Computed values

| Compound | Space group | System | Theory | Remark | Result |
|---|---|---|---|---|---|
| interstitial-type H defect near the interface of a monoclinic HfO₂(001) layer on non-crystalline SiO₂ | - | 1.5 Å into the amorphous SiO2 from interface 1, bonded to 1 O at charge +1, bonded to 1 Hf + 1 Si at charge -1 | TASK | one site in one model; the H stays a proton, with its electrons on the stack's own atoms; the same calculation in HSE06 missed its lab check | effective correlation energy U (charge 0) -2.70 eV |
| amorphous Al₂O₃ surface with an OH density of 7.2 nm⁻² | - | reaction SiMe3Cl → SiMe3* + Cl* (SiMe3Cl = chlorotrimethylsilane), 1.11 nm² cell, gas at 10 Pa | transition-state theory on rev-vdW-DF2//r2SCAN+rVV10 | this method missed its lab check on sticking probabilities; one patch of a glass that a learned potential made; the product can fall back, so it assumes a further step that takes 1 s; the slab has a lower form; with estimated vibrations | log10 of the net rate per site in s⁻¹, ignoring competing reactions (150 °C) -11.6; log10 of the net rate per site in s⁻¹, ignoring competing reactions (250 °C) -12.2; log10 of the net rate per site in s⁻¹, ignoring competing reactions (350 °C) -12.5; log10 of the net rate per site in s⁻¹, ignoring competing reactions (450 °C) -12.8 |
| aqueous-phase reaction of HF with Si(SiH₃)F₂-SiH₃ (Si cluster model) that breaks the Si-Si bond | - | 3 further explicit waters, etchant at 1 mol/L, associative path | ωB97M-V/C-PCM//B3LYP-D4 | this method missed its lab check; the change with temperature is unreliable | log10 of the Eyring rate per bond in s⁻¹ (80 °C, 1 mol/L of etchant) -0.6 |
| H-covered 4H-SiC(0001̄) with bilayer steps, apart from the reacting sites | - | reaction CH3* + H* → CH4(g) (recombinative desorption) at an atom of a step's edge and a top atom bonded to it (Si-CH3 and C-H), 2.62 nm² cell | transition-state theory on rev-vdW-DF2//r2SCAN+rVV10 | r2SCAN+rVV10 missed its lab check on barriers | log10 of the rate constant of crossing the barrier in s⁻¹ (1100 °C) 1.9; log10 of the rate constant of crossing the barrier in s⁻¹ (1350 °C) 3.7; log10 of the rate constant of crossing the barrier in s⁻¹ (1600 °C) 5.1 |
| bare Cu(111) slab | - | (cyclopentadienyl)tris(dimethylamido)hafnium adsorbed on a full inhibitor layer of 1-octanethiol (bound by OctSH → C8H17S* + ½ H2; 6.1 per nm²), less one molecule per cell,, 1.48 nm² cell, gas at 10 Pa | transition-state theory on optB88-vdW//r2SCAN+rVV10 | not checked against measurements; with estimated vibrations | log10 of the equilibrium fractional coverage by the intact molecule, ignoring reactions (250 °C) -8.3 |
| hexagonal Cu₂La | P6/mmm | r2SCAN structure | HSE06 + Boltzmann transport with a constant relaxation time | the same calculation in r2SCAN missed its lab check on Hall coefficients for a constant mean free path; the mean Hall coefficient's sign depends on the scattering that is assumed | ordinary weak-field Hall coefficient at 295 K (negative if electron-like) (field along a) -1.01 ×10⁻¹⁰ m³/C; ordinary weak-field Hall coefficient at 295 K (negative if electron-like) (field along c) -1.33 ×10⁻¹⁰ m³/C; ordinary weak-field Hall coefficient at 295 K (negative if electron-like) (averaged over directions) -1.12 ×10⁻¹⁰ m³/C |
| TiN(111) terminated by a full O overlayer where the next N plane would sit, with one H per three O | - | tricarbonyl(trimethylenemethane)ruthenium adsorbed on a full inhibitor layer of trimethoxy(propyl)silane (bound by Si(nPr)(OMe)3 + H* → SiC5H13O2* + CH4O; 1.8 per nm²), less one molecule per cell,, 1.62 nm² cell | rev-vdW-DF2//r2SCAN+rVV10 | not checked against measurements | molecular adsorption energy (negative if bound) -0.68 eV |
| InGaZnO₄ in the amorphous phase | - | O atom (of a hydroxyl; neighbours In at 2.19 Å (which has 6 O), In at 2.27 Å (5 O); H at 0.981 Å; 0.98 Å from the defect) at interstitial H (charge -1; as a hydroxyl; nearest metals Ga at 2.4 Å, In at 2.5 Å, In at 2.7 Å, In at 2.9 Å and In at 3.1 Å) | r2SCAN ΔSCF | a learned potential made the glass; metals trap two of the electrons, and in HSE06 such forms are almost never as stable as charge +1; includes a lasting rearrangement of the glass; without the cell's charged background, about 0.2 eV higher per unit of positive charge | core-level O 1s binding-energy shift (relative to its element's mean in the defect-free film) 1.03 eV |
| a parallel bilayer of MoS2 in AbA BcB stacking | - | at +4% biaxial strain, sites lettered from the bottom, anions in capitals | rev-vdW-DF2 | not checked against measurements | electrostatic potential step (vacuum above minus below) -75.4 mV; interlayer shear mode of rigid layers 23.5 cm-1; interlayer breathing mode of rigid layers 38.4 cm-1; splitting of the top two valence bands at K 81 meV; mean electrostatic potential at the upper layer's atoms minus the lower's -74.4 mV |
| Mo deposition on an Mo(110) substrate by thermal ALD with sequential exposures to MoF₆ and then N₂H₄ | - | doses: 10 Pa for 2 s then 100 Pa for 10 s, with 5 s purges | a mean-field microkinetic model on RPBE//rev-vdW-DF2 (worse than guessing on published processes) | this model missed its lab check; saturation is unsure, as dense layers rebuild the surface; no growth of Mo, with solid MoF3 favoured; that may be false, as this functional puts deposition too far uphill | net Mo growth per cycle (200 °C) 0.00 atoms/nm² |
| hydrolytic cleavage of the Ge-Ge bond of GeH₂(GeH₃)-GeH₃ in liquid water (cluster model for Ge) | - | 3 further explicit waters, in pure water, an alternative to the lowest path found, direct path with no adduct | DLPNO-CCSD(T)/CBS//B3LYP-D4 plus ωB97M-V/SMD solvation | this method missed its lab check; the vibrations don't confirm a saddle; ωB97M-V's barriers for Ge and SiGe are far above those from measured etch rates | Gibbs energy barrier at 25 °C (largest rise from the reactants or any minimum reached first) 195.2 kJ/mol |
| gas-phase reaction HfF2 → HfF + F | - | - | PBE0-D3(BJ) | not checked against measurements; spin-orbit coupling is treated only roughly | bond dissociation enthalpy at 298 K 644.5 kJ/mol; reaction entropy at 298 K and 1 bar 117 J/(mol K) |